Computed values

compound & space group & method & volume per atom [A^3/atom] \\
\hline
ScBiGa2O6 & R3, rhombohedral & BLYP & 12.6 \\